DFT results

Q: What does LDA give for Ta2Si (space group I4/mcm) (ε_[100] = -1.2%, uniaxial)?
A: The calculated electronic band gap is 0.00 eV.
In the lab, unstrained Ta2Si (I4/mcm) shows a band gap of 0 eV (metallic, no gap).

Q: What does HSE06 give for CdHgMn2Te4 (space group P3m1) (fixed CdHgZn2Te4 cell)?
A: The calculated electronic band gap is 1.15 eV.

Q: What does r²SCAN give for Ca2Ga3Zn (space group Cm)?
A: The calculated electronic band gap is 0.00 eV.

Task: estimate the PBEsol result for AgBiSBr2 (space group Cmcm) (on the lattice of AgBiSCl2).
Answer: calculated electronic band gap 0.58 eV

Task: estimate the PBEsol result for SnSi3 (space group Cmcm).
Answer: calculated electronic band gap 0.16 eV

Q: What does HSE06 give for CsAuClF2 (space group C2/m)?
A: The calculated electronic band gap is 2.76 eV.

Task: estimate the HSEsol result for MoPd2Ir (space group Cmcm).
Answer: calculated electronic band gap 0.00 eV

Q: What does rSCAN give for BeCd2S3 (space group Cmc2_1)?
A: The calculated electronic band gap is 2.36 eV.